According to r²SCAN, HgHf$_{2}$ in I4/mmm, tetragonal has a C$_{11}$ of 193 GPa, a C$_{12}$ of 70.8 GPa, a C$_{13}$ of 108 GPa, a C$_{33}$ of 145 GPa, a C$_{44}$ of 103 GPa and a C$_{66}$ of 41.6 GPa.
At the r2SCAN+rVV10 level, CrInTe$_{4}$ in C2/m, monoclinic shows a C$_{46}$ of -5.7 GPa.
At the r²SCAN level, Sn$_{4}$In$_{2}$NiSc$_{2}$ in Cmmm, orthorhombic shows a C$_{44}$ of 47.1 GPa, a C$_{55}$ of 57.1 GPa and a C$_{66}$ of 29.0 GPa.
According to r2SCAN+U, NiP$_{2}$O$_{7}$ in P-1, triclinic has a C$_{44}$ of 33.1 GPa, a C$_{55}$ of 24.5 GPa, a C$_{66}$ of 15.6 GPa, a C$_{14}$ of 1.0 GPa, a C$_{15}$ of -1.4 GPa and a C$_{16}$ of -2.9 GPa.
According to r²SCAN, AuCu$_{4}$ in C2/m, monoclinic has a C$_{44}$ of 66.8 GPa, a C$_{55}$ of 49.8 GPa, a C$_{66}$ of 43.8 GPa, a C$_{15}$ of 13.2 GPa, a C$_{25}$ of 15.9 GPa and a C$_{35}$ of -34.1 GPa.
At the r²SCAN level, monoclinic copper germanium sulfide in Cc, monoclinic shows a C$_{44}$ of 30.7 GPa, a C$_{55}$ of 31.5 GPa, a C$_{66}$ of 42.5 GPa, a C$_{15}$ of 13.4 GPa, a C$_{25}$ of -13.5 GPa and a C$_{35}$ of 0.8 GPa.
According to r²SCAN, Co3Ga3Ge in R-3m has a C$_{11}$ of 286 GPa, a C$_{12}$ of 118 GPa, a C$_{13}$ of 95.0 GPa, a C$_{33}$ of 283 GPa, a C$_{44}$ of 66.5 GPa and a C$_{14}$ of 21.2 GPa.
According to r²SCAN, FeW$_{2}$B$_{2}$ in Immm, orthorhombic has a C$_{11}$ of 508 GPa, a C$_{12}$ of 185 GPa, a C$_{13}$ of 247 GPa, a C$_{22}$ of 581 GPa, a C$_{23}$ of 165 GPa and a C$_{33}$ of 589 GPa.
According to r²SCAN, Te2O5 in P21 has a C$_{46}$ of -13.3 GPa.
At the r²SCAN level, monoclinic zinc orthoborate shows a C$_{44}$ of 44.0 GPa, a C$_{55}$ of 28.0 GPa, a C$_{66}$ of 20.6 GPa, a C$_{15}$ of 2.8 GPa, a C$_{25}$ of 8.8 GPa and a C$_{35}$ of 44.4 GPa.
At the r²SCAN level, MgBa$_{3}$Ge$_{2}$O$_{8}$ in P-3m1, trigonal shows a C$_{11}$ of 166 GPa, a C$_{12}$ of 64.4 GPa, a C$_{13}$ of 37.6 GPa, a C$_{33}$ of 243 GPa, a C$_{44}$ of 39.5 GPa and a C$_{14}$ of 2.9 GPa.
According to r2SCAN+U, marokite-type manganese(II,III) oxide has a C$_{11}$ of 251 GPa, a C$_{12}$ of 87.7 GPa, a C$_{13}$ of 88.4 GPa, a C$_{22}$ of 271 GPa, a C$_{23}$ of 120 GPa and a C$_{33}$ of 333 GPa.
At the r2SCAN+rVV10 level, C4H8CuN2O6 in P21/c shows a C$_{46}$ of -5.2 GPa.
According to r²SCAN, Mo$_{4}$V$_{2}$Nb$_{5}$ in C2/m, monoclinic has a C$_{44}$ of 42.5 GPa, a C$_{55}$ of 47.9 GPa, a C$_{66}$ of 31.2 GPa, a C$_{15}$ of -26.0 GPa, a C$_{25}$ of -3.7 GPa and a C$_{35}$ of 12.2 GPa.
At the r2SCAN+rVV10 level, CuRb$_{3}$S$_{2}$ in R-3c, rhombohedral shows a C$_{11}$ of 30.1 GPa, a C$_{12}$ of 16.4 GPa, a C$_{13}$ of 15.2 GPa, a C$_{33}$ of 38.7 GPa, a C$_{44}$ of 5.9 GPa and a C$_{14}$ of 0.2 GPa.
According to r²SCAN, GaZn$_{11}$La in C2/m, monoclinic has a C$_{46}$ of -0.7 GPa.